Simulation summary

PbCdS2 (100) surface in Pmn2_1, 5.8 Å film | PBEsol | mean nearest-neighbour distance 2.522 Å | slab thickness d between the centres of the outermost atoms 4.107 Å | min. internuclear distance 2.369 Å
C1b NiMnSb, neutral Sb monovacancy, 24-atom cell, from the pure elements | PET-OMat-S (machine-learned potential) | ΔEf 3.69 eV